First-principles data

## Ir in place of one Ta atom 1.2 Å below the Si-terminated TaSi2(10-12) surface
RPBE on rescaled rev-vdW-DF2 geometries results
remark: the same calculation in rev-vdW-DF2 missed its lab check on pure metals
substitution energy (Ir taken from solid Ir, Ta returned to solid Ta): 0.01 eV
segregation energy (from the like site 4.2 Å deep, negative if this site is favored): -1.03 eV

## wurtzite AlN (space group P63mc), O on N's site next to Sc on Al's site, charge 0, spin 1/2, about C1 symmetry, nucleus: Al with 4 N at 1.87 to 1.91 Å, 3.0 Å from the atom with the most spin
DD-PBE0 on HSE06 geometries results
remark: the isotropic part lacks core polarization
isotropic ²⁷Al hyperfine coupling a: -6.62 MHz
axial ²⁷Al hyperfine coupling b (A∥ = a + 2b): 3.74 MHz